compound	symmetry	system	functional	remark	result
Sn₂SeSTe₂	-	2D sheet	MACE-MPA-0 (machine-learned potential)	-	mixing energy relative to isostructural SnSeTe and SnSTe sheets -0.090 meV/atom
(001) B1 ScN surface	-	9.0 Å thick layer	LAK	-	electron affinity χ 3.13 eV
CaLaSn	P63/mmc	-	DFT (PBEsol)	doubtful: it includes the strain energy of another functional's geometry	formation energy referenced to the P63/mmc phases of La₂Sn and Ca₂Sn 19.99 meV/atom
Hf3CN2	P-3m1	-	DFT (PBE)	-	C33 454.9 GPa; C44 190.5 GPa
FeB-type TiSi	-	neutral missing titanium atom (VTi), supercell size: 32 atoms, chemical potential limit: Si-rich	PET-MAD-S 1.6 (machine-learned potential)	-	ΔEf 1.54 eV
Na2Au	I4/mcm	(101) surface, 8.8 Å film	DFT (PBEsol)	-	work function Φ 2.81 eV
In₂TeSe	R3m	2D sheet, number of layers: 1	rev-vdW-DF2	-	cleaving energy 0.26 J/m^2
GaAlAsBi	R3m	cadmium on the gallium site (CdGa), on 1 of 7 sublattice sites	DFT-LDA	-	electronic DOS in a window of about ±0.4 eV centered on the Fermi energy 0.116 states/eV per atom